Computed values

GGA-PBEsol gives hexagonal Pt2Ir3La (space group P6/mmm) a N(E) within ~0.4 eV of E_F of 0.825 states/eV per atom.